We ran r²SCAN on Ni6CuAgGa4 [I4/mmm] (ε_biax = +3% in the (100) plane) and found that its density of states within about 0.4 eV of the Fermi energy is 0.491 states/eV per atom, its ΔE vs. the undeformed cell is 16.63 meV atom⁻¹ and its mean in-plane stress σ_∥ (positive = tensile) is 6.829 GPa. We ran PET-OMat-S (machine-learned potential) on Mn2RuGa3 [P4/mmm] (remark: doubtful: it relaxed to a cell whose proportions differ from the given one's by over 8%) and found that its formation energy is -0.2 eV/atom. When NaBrF6 [R-3m] is calculated with r²SCAN, the hole eff. mass (directional harmonic avg.) is 3.808 mₑ. We ran r²SCAN on LiCu2AgZrSe4 [P-42m] and found that its average volume per atom is 23 Å^3/atom.